Computed values

compound  symmetry  system  theory  one-dimensional root mean square displacement of iridium atoms at 298 K (PBEsol) [Å]
ThIrSi₃  I4mm, #107  element: Ir  PBEsol, harmonic  0.064